DFT results

MoH2Cp2 adsorbed on Mo(110) precovered with 11.4 NH per nm², 1.75 nm² cell by RPBE//rev-vdW-DF2 (remark: the same calculation in rev-vdW-DF2 missed its lab check on clean surfaces; it may split as it lands; an adsorbed state may be short-lived; it binds differently on the clean surface) -> change in adsorption energy relative to the clean surface (positive = weaker binding) 1.22 eV